Q: What does r2SCAN+rVV10 give for rhombohedral CdInSbSe [R3m]?
A: The lattice thermal conductivity along a at 300 K by the Boltzmann equation in r2SCAN is 6.01 W/(m K), the lattice thermal conductivity along b at 300 K by the Boltzmann equation in r2SCAN is 6.01 W/(m K), the lattice thermal conductivity along c at 300 K by the Boltzmann equation in r2SCAN is 5.63 W/(m K), the free path beyond which half of the heat is carried at 300 K by the Boltzmann equation in r2SCAN is 109.5 nm, the mean lattice thermal conductivity with one isotope of each element at 300 K by the Boltzmann equation in r2SCAN is 5.94 W/(m K) and the share of the heat-carrying phonons' scattering that is by four-phonon collisions at 300 K by the Boltzmann equation in r2SCAN is 24.7 %.

Q: What does r2SCAN give for orthorhombic KO6Se2Y [Pnma]?
A: The lattice thermal conductivity along a at 300 K by the Boltzmann equation in r2SCAN is 0.75 W/(m K), the lattice thermal conductivity along b at 300 K by the Boltzmann equation in r2SCAN is 1.65 W/(m K), the lattice thermal conductivity along c at 300 K by the Boltzmann equation in r2SCAN is 0.87 W/(m K), the free path beyond which half of the heat is carried at 300 K by the Boltzmann equation in r2SCAN is 7.6 nm, the mean lattice thermal conductivity with one isotope of each element at 300 K by the Boltzmann equation in r2SCAN is 1.09 W/(m K) and the share of the heat-carrying phonons' scattering that is by four-phonon collisions at 300 K by the Boltzmann equation in r2SCAN is 25.3 %.